DFT results

With r2SCAN, we obtain for a (21-30) slab of Hf2SiC [P63/mmc, hexagonal] a surface energy per unit area of 2.1 J/m^2.
Calculations on a (100) slab of SnZn2SiP4 [I-4, tetragonal] with r2SCAN yield a surface energy per unit area of 1.0 J/m^2.
With r2SCAN, we obtain for a (011) slab of Cr4Al3GaMg4S16 [P2/m, monoclinic] a surface energy per unit area of 1.2 J/m^2.
With r2SCAN, we obtain for a (11-20) slab of ordered Mg0.8Hg0.2S [R3m, rhombohedral] a surface energy per unit area of 0.6 J/m^2.
With r2SCAN, we obtain for a (111) slab of Fe-Co-Sn compound Fe2CoSn [F-43m, cubic] a surface energy per unit area of 1.7 J/m^2.
With r2SCAN, we obtain for a (010) slab of Mg-Zr-In compound MgZr2In3 [Cmmm, orthorhombic] a surface energy per unit area of 1.2 J/m^2.
With r2SCAN, we obtain for a (121) slab of Hf5Ge4 (hafnium germanide) [Pnma, orthorhombic] a surface energy per unit area of 1.8 J/m^2.
Calculations on a (112) slab of W-Ni-Zn compound WNi6Zn [P4/mmm, tetragonal] (without spin polarization) with r2SCAN yield a surface energy per unit area of 2.4 J/m^2.
Calculations on the (151) surface of Ho2Al3 [Fdd2] with r2SCAN yield a surface energy per unit area of 1.3 J/m^2.
With r2SCAN+U+rVV10, we obtain for a (010) slab of orthorhombic vanadium(III) orthophosphate [Cmcm, orthorhombic] a surface energy per unit area of 1.1 J/m^2.
Calculations on a (211) slab of Hf-Tc-Pd compound Hf2TcPd [Fm-3m, cubic] with r2SCAN+rVV10 yield a surface energy per unit area of 2.6 J/m^2.
With r2SCAN, we obtain for a (010) slab of Cd7Mg16GeTe8Se16 [Pm, monoclinic] a surface energy per unit area of 0.3 J/m^2.